Computed values

| crystal | space group | system | method | result | measured |
|---|---|---|---|---|---|
| SmKO2 | R-3m | - | r2SCAN+rVV10 | mass density 5.44 g/cm³; energy above the lowest-energy combination of other phases -141 meV per atom | density = 5.43 g/cm³ (α-NaFeO2 type, powder, directly measured, not X-ray density) |
| Sr2CO6S | Pm | - | DFT (r2SCAN) | mass density 3.83 g/cm³; energy above the lowest-energy combination of other phases 53 meV per atom; crystal binding energy relative to isolated atoms 5.51 eV/atom | - |
| MnO2 | Pbcn | - | DFT (r2SCAN) | mass density 5.32 g/cm³; crystal binding energy relative to isolated atoms 4.96 eV/atom | MnO2 (phase not stated): density = 5 g/cm³ (298 K), cohesive energy = 1299.1 kJ/mol (298.15 K, atomisation enthalpy at 298 K) |
| ordered K0.5Na0.5Cl | I4_1/amd | - | r2SCAN+rVV10 | mass density 2.10 g/cm³; energy above the lowest-energy combination of other phases 33 meV per atom; crystal binding energy relative to isolated atoms 3.35 eV/atom | K0.5Na0.5Cl (alloy, Fm-3m): density = 2.0538 g/cm³ (X-ray density from lattice constant) |
| RbBF4 | I4_1/amd | - | DFT-PBE | mass density 2.95 g/cm³; crystal binding energy relative to isolated atoms 4.96 eV/atom | - |
| NbBaO3 | P6_3/mmc | - | DFT (r2SCAN) | mass density 6.35 g/cm³; energy above the lowest-energy combination of other phases 79 meV per atom; crystal binding energy relative to isolated atoms 6.44 eV/atom | - |
| Mn7K2S8 | C2 | - | DFT (r2SCAN) | mass density 2.74 g/cm³; energy above the lowest-energy combination of other phases 45 meV per atom; crystal binding energy relative to isolated atoms 3.99 eV/atom | - |
| VCsH3 | Ama2 | - | r2SCAN+rVV10 | mass density 3.37 g/cm³; energy above the lowest-energy combination of other phases 259 meV per atom; crystal binding energy relative to isolated atoms 2.65 eV/atom | - |
| CoMn2Sb | Cmcm | - | DFT (r2SCAN) | mass density 7.63 g/cm³; crystal binding energy relative to isolated atoms 3.49 eV/atom; DOS at the Fermi level 0.54 per eV per atom | - |
| Fe5Zr | P6_3mc | - | DFT (r2SCAN) | mass density 7.52 g/cm³; energy above the lowest-energy combination of other phases 21 meV per atom; crystal binding energy relative to isolated atoms 4.93 eV/atom; DOS at the Fermi level 0.27 per eV per atom | - |
| Mn3CN | I4mm | - | DFT (r2SCAN) | mass density 6.17 g/cm³; energy above the lowest-energy combination of other phases 55 meV per atom; crystal binding energy relative to isolated atoms 4.69 eV/atom; DOS at the Fermi level 0.24 per eV per atom | - |
| Mg2CoH7 | Fm-3m | no spin | DFT (r2SCAN) | mass density 2.91 g/cm³; crystal binding energy relative to isolated atoms 2.55 eV/atom | - |